orthorhombic ordered In0.8Ga0.2N [#44]; GFN1-xTB (tight binding); volume per atom: 16 Å³/atom
monoclinic ordered GeS0.2Te0.8 [#12]; optPBE-vdW (remark: doubtful: it includes the strain energy of another functional's geometry); E_form: -0.1 eV/atom
hexagonal VSSe [#186]; r²SCAN+D3(BJ); near-Fermi-level density of states (DOS, window half-width ≈ 0.2 eV): 0.478 states/eV per atom; near-E_F spin polarization: 82.60 %; max. atomic spin moment m_s: 1.178 μB
Pd5Ag3 [Cmmm], +1.6% uniaxial strain along [010]; EAM (force field) (remark: without LO-TO splitting); highest-frequency Γ mode without LO–TO splitting: 202 1/cm